{"formula": "ScCN2F", "sg": "No. 63", "xc": "HSE06 hybrid DFT", "computed smallest direct gap [eV]": 3.140}
{"formula": "Sn3SeTe2", "sg": "I4/mmm", "case": "at 4 GPa", "xc": "DFT (PBEsol)", "computed band gap [eV]": 0.00}
{"formula": "RbNa2Tl3I6", "sg": "No. 12", "xc": "PET-OMAD-S (machine-learned potential)", "shear modulus (Hill average) [GPa]": 6.35, "Young's modulus (Hill average) [GPa]": 16.65, "Poisson's ratio (Hill average)": 0.311, "longitudinal speed of sound in a polycrystal [km/s]": 2.092, "transverse speed of sound in a polycrystal [km/s]": 1.096, "elastic Debye temperature [K]": 107.2}
{"formula": "Sc4Pd2AgIn", "sg": "No. 166", "xc": "PET-OMat-S (machine-learned potential)", "energy of formation [eV/atom]": -0.60}
{"formula": "La2TaNbN4O2", "sg": "No. 6", "xc": "B3LYP", "computed band gap [eV]": 2.52}
{"formula": "TiAuNiGa", "sg": "No. 216", "xc": "AM05", "volume [Å³/atom]": 14.3}
{"formula": "LaInGeN2O2", "sg": "P3m1", "xc": "WC", "volume [Å³/atom]": 16.1}
{"formula": "In3B2SbAs4", "sg": "Imm2", "case": "-1.2% uniaxial strain along [100]", "xc": "r2SCAN meta-GGA", "density of states within about 0.2 eV of the Fermi level [states/eV per atom]": 0.123, "uniaxial stress, positive in tension [GPa]": -0.723}
{"formula": "Sc2AlSi2", "sg": "Immm", "xc": "DFT (PBEsol)", "density of states within about 0.2 eV of the Fermi level [states/eV per atom]": 0.492, "shear modulus (Hill average) [GPa]": 70.64, "Young's modulus (Hill average) [GPa]": 173.6, "Poisson's ratio (Hill average)": 0.229, "longitudinal speed of sound in a polycrystal [km/s]": 7.743, "transverse speed of sound in a polycrystal [km/s]": 4.593}
{"formula": "Ta2VSiC4", "sg": "No. 156", "xc": "r2SCAN meta-GGA", "volume [Å³/atom]": 12.4}
{"formula": "SrCuZnGe2", "sg": "No. 119", "xc": "HSE06 hybrid DFT", "density of states within about 0.2 eV of the Fermi level [states/eV per atom]": 0.179, "shear modulus (Hill average) [GPa]": 49.71, "Young's modulus (Hill average) [GPa]": 119.9, "elastic constant C11 [GPa]": 136.7, "elastic constant C12 [GPa]": 24.67, "elastic constant C13 [GPa]": 39.62}
{"formula": "MgCdBeSnS4", "sg": "I-4", "xc": "HSE06 hybrid DFT", "volume [Å³/atom]": 22.8}
{"formula": "Ru5Co2", "sg": "C2/m", "case": "spins 120° spiral", "xc": "AM05", "net moment [μB/atom]": 0.00}
{"formula": "Ti2Pd2Co2ZnAl", "sg": "P-4m2", "xc": "SevenNet-0 (machine-learned potential)", "lowest optical phonon at the zone centre (negative if imaginary) [cm⁻¹]": 66.29}
{"formula": "LuCoGa5", "sg": "No. 123", "xc": "r2SCAN meta-GGA", "energy of formation [eV/atom]": -0.44}
{"formula": "BaMg3O4", "sg": "No. 65", "xc": "HSE06 hybrid DFT", "computed band gap [eV]": 3.65}
{"formula": "Pb2Sn2MgCdTe6", "sg": "No. 5", "xc": "optB88-vdW", "remark": "doubtful: it includes the strain energy of another functional's geometry", "energy of formation [eV/atom]": -0.44}
{"formula": "GeAs2Te4", "sg": "No. 166", "case": "uniaxial [11-20] strain of -1%", "xc": "HSE06 hybrid DFT", "computed band gap [eV]": 0.33}
{"formula": "CuZn7", "sg": "R-3m", "xc": "MACE-MPA-0 (machine-learned potential)", "remark": "doubtful", "energy of formation [eV/atom]": -0.01}
{"formula": "FeIrPt6", "sg": "I4/mmm", "case": "+2% biaxial strain in the (001) plane", "xc": "PET-OMat-S (machine-learned potential)", "volume [Å³/atom]": 15.4}
{"formula": "CaGd3Cd12", "sg": "No. 187", "xc": "DFT (PBEsol)", "volume [Å³/atom]": 23.0}
{"formula": "TiRh4Zn2Ge", "sg": "No. 123", "case": "P4/mmm site ordering, fraction of unlike pairs = 33%", "xc": "SevenNet-l3i5 (machine-learned potential)", "volume [Å³/atom]": 14.1}
{"formula": "AuPd4", "sg": "I4/mmm", "xc": "vdW-DF3-opt2", "density of states within about 0.2 eV of the Fermi level [states/eV per atom]": 1.735}
{"formula": "HfAu4Zn", "sg": "No. 216", "case": "using the HfCu4Zn cell parameters", "xc": "PET-OMat-S (machine-learned potential)", "bulk modulus [GPa]": 572}